Compound; Symmetry; Case; Theory; Remark; Result
YRhH6 (yttrium rhodium hydride); R-3m; point defect Ba_Y, substituted fraction x = 1/4; LDA; -; "calculated widest gap in the density of states around E_F 0.873 eV; calculated gap between the highest occupied and lowest unoccupied levels 0.000 eV"
AlGa2BAs4; Cm; -; optPBE-vdW; -; calculated VBM–CBM gap 0.6 eV
Na3ScBr6; P-31c; (0001) surface, 12.9 Å film; r2SCAN; -; calculated E_g^dir 3.999 eV
Sr3CoPtO6 (strontium cobalt platinum oxide); R-3c; point defect Fe_Co, substituted fraction x = 1/4; r2SCAN+rVV10; doubtful: the run may have ended in a false, metastable or unconverged electronic or spin state; maximum site-projected spin moment 3.890 μ_B